First-principles data

Q: What does HSE06-D3(BJ)//r2SCAN+rVV10 give for the reaction Si-H* + AlEt3 → Si-AlEt2* + C2H6 (ligand exchange on a hydrogen-ended surface) on Si(100)-(2×1), with one H on each dimer atom (1.18 nm² cell) (remark: not checked against measurements)?
A: The adsorption energy before reaction (negative if bound) is -0.84 eV, the reaction energy from separated reactants to separated products is -1.11 eV, the reaction energy from separated reactants to adsorbed products, before desorption is -1.39 eV and the product desorption energy is 0.28 eV.

Task: estimate the ωB97M-V//ωB97X-D3(BJ) result for gaseous In(CF3)2⁺ (cation of: bis(trifluoromethyl)indium).
Answer: GS spin multiplicity 1

Q: What does RPBE ΔSCF on r2SCAN+rVV10 geometries give for a Cl atom (bonded to Mo, and to 2 Ru of the surface; one of 2 alike) of intact adsorbed MoOCl4 on clean RuAl(110) (θ = 1.00 nm⁻²) (remark: not checked against measurements; at best metastable, as a reacted form is lower)?
A: The BE(Cl 2p3/2) + Φ(adsorbate-free surface) − BE(Cl 2p3/2, Cl bonded to Mo in MoOCl₄ gas) is -2.20 eV.

Q: What does ωB97M-V/C-PCM//B3LYP-D4 give for the Si-C bond-breaking step in wet etching of low-k OSG (modeled by the SiF₃-CH₃ cluster) by HF plus H₃O⁺ in water (microsolvated by 3 additional H2O, c(preassociated etchant) = 1 mol/L, associative path) (remark: this method missed its lab check)?
A: The ΔG‡ at 25 °C (maximum rise in G from the reactants or any prior minimum) is 165.1 kJ/mol and the decadic logarithm of the Eyring–Polanyi rate per bond in s⁻¹ at 25 °C with the pre-formed etchant complex at 1 mol dm⁻³ is -16.1.

Task: estimate the B2GP-PLYP-D3(BJ)//ωB97X-D3(BJ) result for the gas-phase dissociative ionization e⁻ + WFCl4 → WCl4⁺ + F + 2 e⁻ (remark: not checked against measurements).
Answer: thermochemical threshold E_th(0 K) 12.32 eV

Task: estimate the transition-state theory on r2SCAN+rVV10 result for HfCl4 adsorbed on a full inhibitor layer of pivalic acid (bound by tBuCOOH + OH* → C5H9O2* + H2O; 2.8 per nm²) on amorphous SiO₂ with 4.1 OH/nm² (1.45 nm² periodic slab, gas held at 10 Pa) (remark: not checked against measurements; one patch of a glass that a learned potential made; the slab has a lower form; with estimated vibrations).
Answer: log10(equilibrium coverage) of the molecularly adsorbed species at 250 °C, as a fraction of sites and with reactions neglected -3.1

Q: What does HSE06 give for P_Si in sinoite (Si₂N₂O) (charge 0, spin 1/2, about C1 symmetry, nucleus: N with 1 P at 1.70 Å and 2 Si at 1.73 to 1.75 Å, 1.7 Å from the atom with the most spin) (remark: this charge is never the stable one)?
A: The a_iso(¹⁴N) is 24.5 MHz, the ¹⁴N anisotropic hyperfine constant b (A∥ = a + 2b) is 1.96 MHz, the C_Q(¹⁴N) is -3.02 MHz, the η_EFG is 0.68, the site spin magnetisation (Voronoi-cell integration) is 0.046 electrons and the local s-channel spin population (PAW-sphere projection) is 0.008 electrons.

Task: estimate the LC-ωPBE-D3(BJ)/SMD//B3LYP-D4 with no outer waters and a literature proton hydration energy result for the reaction [ZrF(OH)₃(H₂O)₂](aq) ⇌ [ZrF(OH)₄(H₂O)]⁻(aq) + H⁺(aq) (remark: the same calculation in ωB97M-V/SMD missed its lab check; the method's mean absolute error on like measurements is 4.1 log units).
Answer: −log K_a at 25 °C 10.2

Q: What does ωB97X-D3(BJ) give for gaseous SnMe3(NSi2H6)⁺ (doublet, cation of: (disilylamido)trimethyltin)?
A: The Sn–C interatomic distance (central atom to ligand) is 2.110 Å, the tin–nitrogen distance is 2.186 Å, the θ_C-Sn-C is 117 °, the minimum C-Sn-N angle is 99 ° and the maximum C–Sn–N valence angle is 102 °.

Task: estimate the binary-encounter-Bethe (BEB) theory on Hartree-Fock orbitals with an ωB97M-V threshold result for gaseous Nb(NtBu)Br (name: bromo(tert-butylimido)niobium) (remark: not checked against measurements; Hartree-Fock's electronic state may differ from DFT's).
Answer: peak electron-impact TICS 21.5 Å² and electron energy E_max at peak ionization cross section 70 eV

Q: What does r2SCAN give for an isolated K atom dissolved in a-SiOₓ of composition x = 1.5 (charge state +1, averaged over cells) (remark: not checked against measurements; the glass is a bond-switching model)?
A: The barrier to diffuse 10 Å from its lowest-energy site is 1.36 eV.

Q: What does B2GP-PLYP-D3(BJ)//ωB97X-D3(BJ) give for the dissociative attachment process e + VOCl₂ → O⁻ + VCl₂ in the gas phase (remark: not checked against measurements)?
A: The thermochemical threshold E_th(0 K) is 4.79 eV.